## P on Ti's site in amorphous TiSi, mean over sites
RPBE on r2SCAN geometries results
remark: not checked against measurements; a learned potential made the glass; some hops don't start from their lowest state; some hops differ from the host atom's; sites were chosen for an easy hop of the host's atom
binding energy of the solute–V_Ti pair at neighbouring sites (positive = bound): -0.35 eV

## Re on Ti's site in amorphous Ti47N33O20, mean over sites
PBEsol on r2SCAN geometries results
remark: not checked against measurements; a learned potential made the glass; sites were chosen for an easy hop of the host's atom
binding energy of the solute–V_Ti pair at neighbouring sites (positive = bound): -0.04 eV

## P on Ti's site in amorphous TiB2, mean over sites
r2SCAN results
remark: not checked against measurements; a learned potential made the glass; some hops differ from the host atom's; only 2 sites gave a value; sites were chosen for an easy hop of the host's atom
binding energy of the solute–V_Ti pair at neighbouring sites (positive = bound): 0.18 eV

## B substituting for Ti in amorphous Ti$_{42}$C$_{17}$N$_{41}$, averaged over sites
r2SCAN results
remark: not checked against measurements; a learned potential made the glass; some hops differ from the host atom's; only 1 site gave a value; sites were chosen for an easy hop of the host's atom
binding energy of the solute–V_Ti pair at neighbouring sites (positive = bound): 0.02 eV
activation energy of the vacancy hop relative to that of Ti itself (difference in barriers minus vacancy binding): 1.07 eV

## Ta on Ti's site in amorphous TiB2, mean over sites
PBEsol on r2SCAN geometries results
remark: not checked against measurements; a learned potential made the glass; sites were chosen for an easy hop of the host's atom
binding energy of the solute–V_Ti pair at neighbouring sites (positive = bound): 0.06 eV
migration barrier into a neighboring Ti vacancy: 2.32 eV
activation energy of the vacancy hop relative to that of Ti itself (difference in barriers minus vacancy binding): 0.52 eV

## Na substituting for Ti in amorphous Ti$_{47}$N$_{33}$O$_{20}$, averaged over sites
RPBE on r2SCAN geometries results
remark: not checked against measurements; a learned potential made the glass; sites were chosen for an easy hop of the host's atom
binding energy of the solute–V_Ti pair at neighbouring sites (positive = bound): -0.20 eV
migration barrier into a neighboring Ti vacancy: 0.24 eV
activation energy of the vacancy hop relative to that of Ti itself (difference in barriers minus vacancy binding): -0.47 eV

## V substituting for Ti in amorphous Ti$_{42}$Si$_8$N$_{50}$, averaged over sites
r2SCAN results
remark: not checked against measurements; a learned potential made the glass; sites were chosen for an easy hop of the host's atom
binding energy of the solute–V_Ti pair at neighbouring sites (positive = bound): -0.02 eV

## Ge substituting for Ti in amorphous Ti$_{42}$Si$_8$N$_{50}$, averaged over sites
PBEsol on r2SCAN geometries results
remark: not checked against measurements; a learned potential made the glass; some hops don't start from their lowest state; sites were chosen for an easy hop of the host's atom
binding energy of the solute–V_Ti pair at neighbouring sites (positive = bound): 0.41 eV